DFT results

BaRh2In (space group P63/mmc), (10-10) surface, 4.0 Å film; DFT (PBEsol) (remark: doubtful); N(E) within ~0.2 eV of E_F: 1.270 states/eV per atom
Ga₂AlP₃ (space group Pm), Si atom occupying an Al lattice site (Si_{Al}) (site 1 of 2), 1-in-4 replacement; HSE06 hybrid DFT; calculated largest spacing between adjacent energy levels near the Fermi level: 1.889 eV; calculated energy gap between occupied and unoccupied states: 0.000 eV
ordered Mg₀.₅Cd₀.₅I₂ (space group R3̄m); r2SCAN+rVV10; calculated largest spacing between adjacent energy levels near the Fermi level: 2.781 eV; calculated energy gap between occupied and unoccupied states: 2.781 eV
silver thioaluminate (space group Pna2₁), (100) face, thickness t = 9.9 Å; PET-OMat-S (machine-learned potential); surface energy γ: 0.41 J/m²